Computed values

| compound | system | functional | remark | result |
|---|---|---|---|---|
| bixbyite indium(III) oxide | Rh_In defect, charge +1, spin 1/2, on the In site with 6 O at a mean 2.18 Å, about Ci symmetry, nucleus: In with 6 O at 2.11 to 2.29 Å, 3.34 Å from the atom with the most spin, mean of 2 alike | DD-PBE0 on HSE06 geometries | the isotropic part lacks core polarization | isotropic ¹¹⁵In hyperfine coupling a 77.3 MHz; axial ¹¹⁵In hyperfine coupling b (A∥ = a + 2b) 6.62 MHz |
| CoH(PF3)4* fragmentation step giving CoH(PF3)3* + PF3* on an Co(0001) slab | - | optB88-vdW//rev-vdW-DF2 | this method puts whole depositions too far uphill | reaction energy (each species adsorbed separately) -2.09 eV |